β-Si3N4, started as P63 | GGA-PBEsol | energy relative to the P63/m phase 0.00 meV per atom